gallium substituting for hafnium near the interface of amorphous HfO2 on amorphous In3GaZn2O8 (0.7 Å into the amorphous HfO2 from interface 2, at a site bonded to 8 O) was studied in TASK (remark: one site in one model; the glass itself may hold the carrier; the same calculation in HSE06 missed its lab check), where its transition level above valence band of amorphous In3GaZn2O8 (0/-1) equals 0.09 eV.
O interstitial near the amorphous Al2O3/amorphous In3GaZn2O8 interface (2.2 Å into the amorphous Al2O3 from interface 1, bonded to 1 Al + 1 In + 1 O at charge +2, bonded to 2 Al + 1 In at charge -2) was studied in HISS (remark: one site in one model; the defect moves or rebonds away from this site; not converged with the cell's size; its depth differs with its charge; the same calculation in HSE06 missed its lab check), where its transition level above valence band of amorphous In3GaZn2O8 (-1/-2) equals 2.59 eV.